First-principles data

## monoclinic Y12Bi3SbO28(101) surface [C2/m, No. 12]
r2SCAN results
IP: 6.13 eV